Calculated properties

Task: estimate the r2SCAN meta-GGA result for an In atom (bonded to 5 O and 1 H; to 6 O without the defect; 2.12 Å from the defect) at an O vacancy holding one H (charge +1; as H on metal; the missing O was bonded to 4 In; nearest metals In at 2.0 Å, In at 2.2 Å, In at 2.3 Å, In at 2.6 Å and In at 3.6 Å) in a-In-Ga-O (cation ratio In:Ga = 2:1) (remark: not checked against measurements; a learned potential made the glass; without the cell's charged background, about 0.2 eV higher per unit of positive charge; with the core hole its sign may differ).
Answer: initial-state indium 1s core-electron binding energy minus its mean value in the film without defects 0.09 eV and initial-state ΔBE(In 1s) vs. the same atom without the defect 0.30 eV

Q: What does r2SCAN meta-GGA give for an In atom (bonded to 5 O; 3.07 Å from the defect) (the lower in shift of 2 such) at interstitial H (charge -1; as H on metal; nearest metals Ga at 1.7 Å, Ga at 2.0 Å, In at 3.1 Å, In at 3.1 Å and In at 3.3 Å) in a-In-Ga-O (cation ratio In:Ga = 1:1) (remark: not checked against measurements; a learned potential made the glass; usually not the lowest form at this charge; without the cell's charged background, about 0.2 eV higher per unit of positive charge; with the core hole its sign may differ)?
A: The initial-state indium 1s core-electron binding energy minus its mean value in the film without defects is -0.03 eV and the initial-state ΔBE(In 1s) vs. the same atom without the defect is 0.08 eV.

Task: estimate the r2SCAN meta-GGA result for an In atom (bonded to 5 O and 1 H; to 5 O without the defect; 2.18 Å from the defect) at an O vacancy holding two H (charge 0; as two H on metals; the missing O was bonded to 3 In; nearest metals In at 2.0 Å, In at 2.1 Å, In at 2.2 Å, In at 3.3 Å and Zn at 3.3 Å) in a-In-Zn-O (cation ratio In:Zn = 5:1) (remark: not checked against measurements; a learned potential made the glass; with the core hole its sign may differ).
Answer: initial-state indium 1s core-electron binding energy minus its mean value in the film without defects 0.80 eV and initial-state ΔBE(In 1s) vs. the same atom without the defect 0.58 eV

Task: estimate the r2SCAN meta-GGA result for an In atom (bonded to 5 O; 3.64 Å from the defect) at interstitial H (charge -1; as H on metal; nearest metals Zn at 1.6 Å, Zn at 1.7 Å, Zn at 3.2 Å, Zn at 3.2 Å and Zn at 3.2 Å) in a-In-Zn-O (cation ratio In:Zn = 1:2) (remark: not checked against measurements; a learned potential made the glass; usually not the lowest form at this charge; without the cell's charged background, about 0.2 eV higher per unit of positive charge; with the core hole its sign may differ).
Answer: initial-state indium 1s core-electron binding energy minus its mean value in the film without defects 0.15 eV and initial-state ΔBE(In 1s) vs. the same atom without the defect -0.34 eV

Q: What does r2SCAN meta-GGA give for an In atom (neighbours O at 2.16, 2.20, 2.20, 2.20 and 2.21 Å; H at 1.90 Å; nearest metal In at 3.10 Å; 1.9 Å from the defect) at an O vacancy holding one H (charge +1; as H on metal; the missing O was bonded to 4 In; nearest metals In at 2.0 Å, In at 2.1 Å, In at 2.2 Å, In at 2.9 Å and In at 3.5 Å) in amorphous form of In2O3 (remark: not checked against measurements; a learned potential made the glass; without the cell's charged background, about 0.2 eV higher per unit of positive charge; with the core hole its sign may differ)?
A: The initial-state indium 1s core-electron binding energy minus its mean value in the film without defects is 0.32 eV and the initial-state ΔBE(In 1s) vs. the same atom without the defect is 0.04 eV.

Task: estimate the r2SCAN meta-GGA result for an In atom (bonded to 5 O; to 6 O without the defect; 2.51 Å from the defect) at an O vacancy (charge +2; the missing O was bonded to 4 In; nearest metals In at 2.5 Å, In at 2.6 Å, In at 2.7 Å, In at 2.8 Å and Ga at 2.9 Å) in a-In-Ga-O (cation ratio In:Ga = 3:1) (remark: not checked against measurements; a learned potential made the glass; without the cell's charged background, about 0.2 eV higher per unit of positive charge; with the core hole its sign may differ).
Answer: initial-state indium 1s core-electron binding energy minus its mean value in the film without defects 0.16 eV and initial-state ΔBE(In 1s) vs. the same atom without the defect 0.31 eV